First-principles data

crystal; space group; system; method; average outward breathing displacement of the defect's nearest neighbours [Å]; largest atomic shift in the host crystal [Å]
WTaS2Se2; P3m1; neutral Se-on-Ta antisite, 24-atom cell; PBE+D3(BJ); 0.118; 0.254
WMoSe4; P-6m2; neutral Se vacancy (next to 3 W), 24-atom cell; PBE+D3(BJ); -0.078; 0.096
Zn5MgO6; R3; neutral Zn-site vacancy (V_Zn) (site 2 of 3), 24 atoms/cell; r2SCAN meta-GGA; 0.206; 0.220
Ga3AlAs2Bi2; P3m1; neutral antisite Al on the Ga sublattice (Al_Ga) (site 2 of 3), 32 atoms/cell; DFT (PBE); -0.013; 0.024
Sb2SSeI2; Pmn21; neutral Sb vacancy (5-fold site), 24-atom cell; PBE+D3(BJ); -0.558; 2.200
CdZn2Se3; P3m1; neutral Zn vacancy (site 2 of 2), 24-atom cell; DFT (PBE); -0.078; 0.261
Mo2SSe3; P3m1; neutral antisite Se on the Mo sublattice (Se_Mo) (next to 3 S and 3 Se), 24 atoms/cell; PBE+D3(BJ); 0.088; 0.190
WGeSi; I4mm; neutral Si vacancy, 27-atom cell; DFT (PBEsol); -0.016; 0.217